Computed values

According to r2SCAN, tetragonal Be₂PtZr₂ (space group No. 127) has an optical reflectivity R at 450 nm of 47 %, an optical reflectivity R at 550 nm of 54 %, an optical reflectivity R at 633 nm of 55 % and an optical reflectivity R at 650 nm of 55 %.
At the r2SCAN+rVV10 level, orthorhombic Bi₃Ba₂ (space group No. 71) shows an optical reflectivity R at 450 nm of 50 %, an optical reflectivity R at 550 nm of 51 %, an optical reflectivity R at 633 nm of 52 % and an optical reflectivity R at 650 nm of 52 %.
At the r2SCAN level, cubic CuRhHfSc (space group No. 216) shows an optical reflectivity R at 450 nm of 29 %, an optical reflectivity R at 550 nm of 41 %, an optical reflectivity R at 633 nm of 42 % and an optical reflectivity R at 650 nm of 45 %.
According to r2SCAN, tetragonal MnCoN₂ (space group No. 122) has an optical reflectivity R at 450 nm of 51 %, an optical reflectivity R at 550 nm of 51 %, an optical reflectivity R at 633 nm of 53 % and an optical reflectivity R at 650 nm of 54 %.
According to r2SCAN, tetragonal Zn₂CuNi (space group No. 123) has an optical reflectivity R at 450 nm of 42 %, an optical reflectivity R at 550 nm of 57 %, an optical reflectivity R at 633 nm of 70 % and an optical reflectivity R at 650 nm of 71 %.
At the r2SCAN level, orthorhombic PbHgNa₂ (space group No. 63) shows an optical reflectivity R at 450 nm of 59 %, an optical reflectivity R at 550 nm of 62 %, an optical reflectivity R at 633 nm of 65 % and an optical reflectivity R at 650 nm of 64 %.
At the r2SCAN level, tetragonal MgScLa₂ (space group No. 123) shows an optical reflectivity R at 450 nm of 58 %, an optical reflectivity R at 550 nm of 59 %, an optical reflectivity R at 633 nm of 65 % and an optical reflectivity R at 650 nm of 66 %.
According to r2SCAN+rVV10, rhombohedral BiSc₂Te (space group No. 160) has an optical reflectivity R at 450 nm of 37 %, an optical reflectivity R at 550 nm of 40 %, an optical reflectivity R at 633 nm of 42 % and an optical reflectivity R at 650 nm of 42 %.